rhombohedral ZnCo2La [R3m, no. 160]
functional: DFT-r2SCAN
lanthanum site moment: -0.09 μ_B
zinc site moment: -0.03 μ_B

cubic Cu3PbLi4F12 [Im-3, no. 204]
functional: r2SCAN+U
copper site moment: 0.79 μ_B
fluorine site moment: 0.05 μ_B

cubic AmNaFr2I6 [Fm-3m, no. 225]
functional: r2SCAN+rVV10
americium site moment: 6.00 μ_B
iodine site moment: -0.03 μ_B

cubic RhMnCrSi [F-43m, no. 216]
functional: DFT-r2SCAN
chromium site moment: -2.03 μ_B
manganese site moment: 3.58 μ_B
rhodium site moment: 0.41 μ_B
silicon site moment: 0.07 μ_B